First-principles data

hydrogen-free a-SiOC containing 9 at.% carbon (Si42C10O64 cell), one Kr atom, at one cell's limiting aperture, a ring window of 7 Si and 7 O atoms, centered 2.28 Å from the closest atom of the undeformed glass, nearest contact Kr–O 2.65 Å by transition-state theory on r2SCAN+rVV10 (remark: not checked against measurements; the glass is a bond-switching model; may hold only below about 10^4 Pa; uncertain by an order of magnitude or more; a real film may be far more permeable) => log10(P in mol/m/s/Pa) for the given cell, dilute-gas regime, 25 °C -41.7
Cl-atom loss on electron ionization of gaseous PCl4 (products: PCl3⁺ + Cl + 2 e⁻) by ωB97M-V//ωB97X-D3(BJ) (remark: not checked against measurements) => 0 K thermochemical limit for the reaction 10.69 eV
gas-phase ligand-exchange reaction AlH(CH3)2 + SiCl4 → AlH(CH3)Cl + SiCl3CH3 by transition-state theory with Eckart tunneling on ωB97M-V//ωB97X-D3(BJ) (remark: not checked against measurements) => log₁₀ reaction probability per collision (100 °C, high-pressure limit) -17.3, log₁₀ reaction probability per collision (200 °C, high-pressure limit) -14.9, log₁₀ reaction probability per collision (300 °C, high-pressure limit) -13.3, log₁₀ reaction probability per collision (400 °C, high-pressure limit) -12.2
amorphous In-Ga-Zn-O (In:Ga:Zn = 2:1:1), O atom (bonded to 2 In, 1 Ga and 1 Zn; 3.51 Å from the defect) at an O vacancy (charge 0; the missing O was bonded to 3 In and 1 Zn; nearest metals Zn at 1.7 Å, In at 1.8 Å, In at 2.2 Å, In at 2.6 Å and Zn at 3.5 Å) by r2SCAN meta-GGA (remark: such values missed their lab check; a learned potential made the glass) => ¹⁷O quadrupole coupling C_Q (eQV_zz/h) 2.35 MHz, quadrupolar asymmetry parameter η_Q 0.61
rutile (TiO2), N_O, using elemental reference phases for the atomic chemical potentials by r2SCAN with HSE06 band edges (remark: not checked against measurements) => formation energy with the Fermi level at midgap 4.56 eV, stable charge state q at midgap E_F -1 e
OH-terminated m-HfO2(-111) (terminal OH: 2.3 nm⁻², bridging OH: 2.3 nm⁻²), Zr atom (in Cl3Zr; bonded to 3 Cl, and to 3 O of the surface) of the adsorbed product of the step O-H* + ZrCl4 → O-ZrCl3* + HCl, adsorbate coverage of 0.76 per nm² by PBEsol ΔSCF on r2SCAN+rVV10 geometries (remark: not checked against measurements; the product may have lower forms; less sure for a transition metal in a compound) => ΔBE(Zr 3d5/2) vs. gas-phase ZrCl4 (reference Zr bonded to 4 Cl) -2.16 eV
extra In atom in low-density amorphous SiO2, charge state +1, averaged over cells by r2SCAN meta-GGA (remark: the glass is a bond-switching model) => Bader net charge q_B of In at the top of the migration barrier 0.92 e, N↑ − N↓ at the saddle point of migration 0 Bohr magnetons, shortest interatomic distance to In at the migration transition state 2.60 Å, E_strain of the glass (transition state of migration) 0.29 eV
the aqueous equilibrium [Hf(OH)2(H2O)6]²⁺ + NO3⁻ + H⁺ ⇌ [Hf(NO3)(OH)(H2O)5]²⁺ + 2 H2O, ligand, in any protonation state: nitrate by ωB97M-V/SMD//B3LYP-D4 with 12 explicit outer waters (remark: not checked against measurements, and ωB97M-V/SMD's mean absolute error on binding constants is 1.8 log units) => log_10 K (25 °C) 3.8, standard free energy of reaction (ΔG°_r, 25 °C) -21.4 kJ mol⁻¹
Ru (space group P63/mmc), free-standing (0001) slab, 2.99 nm thick,, 14-atomic-layer slab, ordered N adsorption on the top side at a coverage of 7.9 × 10¹⁴ atoms/cm² by RPBE on rescaled r2SCAN geometries (remark: this method missed its lab check on elements' work functions) => average work function of the top and bottom surfaces 5.24 eV
Nb5Si3 (space group I4/mcm), r2SCAN structure by r2SCAN+SOC => (ρ₀λ)_a, constant mean free path 18.6 ×10⁻¹⁶ Ω m², (ρ₀λ)_c, constant mean free path 17.2 ×10⁻¹⁶ Ω m², resistivity-mean free path product ρλ in the constant-λ approximation (from the orientationally averaged conductivity) 18.1 ×10⁻¹⁶ Ω m²
D513 Ni2Al3(11-20) / 7.4 O atoms per nm² / D513 Ni2Al3(11-20) junction, bottom-to-top order, close-packed directions parallel by r2SCAN meta-GGA (remark: this method missed its lab check; an idealized interface; a lower structure may exist) => smallest work of separation among the possible fracture planes 2.88 J/m2
Cu-for-Ru substitution at the Σ7 (321)[-111] STGB of CsCl-type RuAl, Γ = 1/1.00 atoms/nm² by RPBE (remark: not checked against measurements) => Rice-Wang ΔW_sep per solute, most favorable free-surface site on either side of the fracture (< 0 embrittling) -0.37 eV